{"formula": "SiMe3(OMe) adsorbed on dried amorphous SiO2, with strained, exposed Si and 1.4 free OH per nm²", "case": "molecular adsorbate, areal density 0.69 nm⁻²", "xc": "r2SCAN+rVV10 in VASP", "remark": "this method missed its lab check; one small patch, and a learned potential made the glass; the surface is metastable, as it has a lower form", "adsorbate binding energy E_b (more negative = stronger binding) [eV]": -1.55}
{"formula": "SiMe3Cl adsorbed on Si(100)-(2×1), with one H on each dimer atom", "case": "molecular adsorbate, areal density 0.85 nm⁻²", "xc": "HSE06-D3//r2SCAN+rVV10", "remark": "not checked against measurements", "adsorbate binding energy E_b (more negative = stronger binding) [eV]": -0.41}
{"formula": "Al(NMe2)3 adsorbed on bare Ir(111)", "case": "molecular adsorbate, areal density 0.98 nm⁻²", "xc": "rev-vdW-DF2", "remark": "the same calculation in r2SCAN+rVV10 missed its lab check; counts from the monomer, though the vapour can be largely dimers", "adsorbate binding energy E_b (more negative = stronger binding) [eV]": -3.38}
{"formula": "Mo(C6H6)2/Mo(110)", "xc": "rev-vdW-DF2", "remark": "this method missed its lab check", "adsorption energy ΔE_ads (exothermic negative) [eV]": -2.03, "formation energy relative to Mo(s), CH4(g) and H2(g) [eV]": 12.19}
{"formula": "Ru(cymene)(chd) adsorbed on Ru(10-15) precovered with 5.9 O per nm²", "case": "1.69 nm² cell, chd: 1,3-cyclohexadiene, cymene: p-cymene", "xc": "r2SCAN+rVV10//rev-vdW-DF2", "remark": "the same calculation in rev-vdW-DF2 missed its lab check on clean surfaces; the layer rearranges into a higher form than its reference, and a lower one may exist; an adsorbed state may be short-lived; it may split as it lands; the search may have missed a lower arrangement of the layer", "adsorption energy ΔE_ads (exothermic negative) [eV]": -3.16, "change in adsorbate binding energy from the clean surface (positive = weakened, negative = strengthened) [eV]": 3.24}
{"formula": "NH3 adsorbed on the Si-terminated NbSi2(10-12) surface", "xc": "optB88-vdW//rev-vdW-DF2", "remark": "the same calculation in rev-vdW-DF2 missed its lab check", "adsorption energy ΔE_ads (exothermic negative) [eV]": -0.88}
{"formula": "B2H6 adsorption complex on OH-covered amorphous Al2O3, with 7.2 OH groups/nm²", "case": "molecular adsorbate, areal density 0.90 nm⁻²", "xc": "HSE06-D3//r2SCAN+rVV10", "remark": "not checked against measurements; one small patch, and a learned potential made the glass; the surface is metastable, as it has a lower form; at best metastable, as a reacted form is lower in r2SCAN+rVV10", "adsorbate binding energy E_b (more negative = stronger binding) [eV]": -0.53}
{"formula": "Ni(PF3)4 adsorbed on the Al/Ni-terminated (110) surface of NiAl precovered with Al at 12.2 nm⁻²", "case": "A = 1.64 nm²", "xc": "r2SCAN+rVV10//rev-vdW-DF2", "remark": "the same calculation in rev-vdW-DF2 missed its lab check on clean surfaces", "adsorption energy ΔE_ads (exothermic negative) [eV]": -0.52, "change in adsorbate binding energy from the clean surface (positive = weakened, negative = strengthened) [eV]": 0.00}